Computed values

r²SCAN predicts that NbAl3 (I4/mmm) (D022 structure, under a constant hydrostatic pressure of 4 GPa, in tension along [100], other stresses relaxed, stress and strain counted from the hydrostatic state) has a separation of the niobium–aluminum neighbours most extended by the load at 12.5% applied tensile strain of 3.020 Å.